First-principles data

phonons alone in r²SCAN, at 300 K gives Ni2ZrAl in Fm-3m a mean free path of electrons at 300 K in r2SCAN of 2.0 nm. phonons alone in r²SCAN, at 300 K gives Al5Au3Y2 in Cmc21 a mean free path of electrons at 300 K in r2SCAN of 8.8 nm. phonons alone in r²SCAN, at 300 K gives BeNi2Si2 in P-3m1 a mean free path of electrons at 300 K in r2SCAN of 20.9 nm. phonons alone in r²SCAN, at 300 K gives Ag9Ti4C3 in R-3m a mean free path of electrons at 300 K in r2SCAN of 19.3 nm. phonons alone in r²SCAN, at 300 K predicts that Cu4Pd5Sm in Cmmm has a mean free path of electrons at 300 K in r2SCAN of 20.8 nm. phonons alone in r²SCAN, at 300 K gives CuLiSb in P4/nmm a mean free path of electrons at 300 K in r2SCAN of 10.6 nm. phonons alone in r²SCAN, at 300 K predicts that LiN2 in R-3m has a mean free path of electrons at 300 K in r2SCAN of 5.0 nm. phonons alone in r²SCAN, at 300 K gives BeHfSi in P63/mmc a mean free path of electrons at 300 K in r2SCAN of 33.4 nm. phonons alone in r²SCAN, at 300 K gives Sb5Te4 in P-3m1 a mean free path of electrons at 300 K in r2SCAN of 2.2 nm. phonons alone in r²SCAN, at 300 K gives Hf2CN in P4/mmm a mean free path of electrons at 300 K in r2SCAN of 9.8 nm. phonons alone in r²SCAN, at 300 K predicts that DyNiCuSi2 in P4/nmm has a mean free path of electrons at 300 K in r2SCAN of 12.4 nm. phonons alone in r²SCAN, at 300 K predicts that PtLi4 in I4/m has a mean free path of electrons at 300 K in r2SCAN of 13.2 nm.